DFT results

## ordered ZnSe₀.₂₅S₀.₇₅ [P4̄3m], Rh dopant on a Zn site (Rh_{Zn}), an ordered alloy
DFT (r2SCAN) results
remark: this charge state isn't settled
minimum Rh–S interatomic distance in charge state +1: 2.34 Å
off-center displacement of Rh (charge state +1): 0.09 Å